## Ag2MnSnS4 (I-42m, #121)
DFT-r2SCAN results
Sn 5p orbital occupancy per atom: 1.9
S 3p orbital occupancy per atom: 4.9
occupied S 3p band centre relative to the VBM: -3.16 eV